BN/t-WSi<sub>2</sub>(112) (Si-terminated) / rev-vdW-DF2 (remark: the surface itself rearranges) / d<sub>min</sub>(B–Si), adsorbate B to surface Si 2.02 Å / d<sub>min</sub>(B–W), adsorbate B to surface W 2.47 Å / d<sub>min</sub>(N–Si), adsorbate N to surface Si 1.72 Å / d<sub>min</sub>(N–W), adsorbate N to surface W 2.33 Å / r(B–N) within the adsorbate 1.37 Å